First-principles data

Calculations on CaMg2NBi (P4/mmm) with PBEsol yield a cell volume per atom of 19 A^3/atom.
With PBEsol, we obtain for AgAuCa (Imma) (on the lattice of CaRhAg) a calculated electronic band gap of 0.0 eV.